{"compound": "In2Ti2N", "space_group": "R-3m, No. 166", "system": "neutral In-on-Ti antisite, 35-site supercell, all Δμ = 0 relative to the elemental phases", "method": "r2SCAN+D3(BJ)-ATM", "remark": "doubtful: it includes the strain energy of another functional's geometry", "formation enthalpy [eV]": 3.3}